compound, symmetry, functional, min. optical phonon freq. at Γ (imag. as negative) [1/cm]
tetragonal YSiGeNbO8, No. 119, DFT-LDA, 87.43
HfWN2, P-6m2, SevenNet-0 (machine-learned potential), 56.21
rhombohedral PbAl2TiO6, No. 155, SevenNet-l3i5 (machine-learned potential), -297.2
orthorhombic AgMnO2, No. 63, MACE-MPA-0 (machine-learned potential), 43.25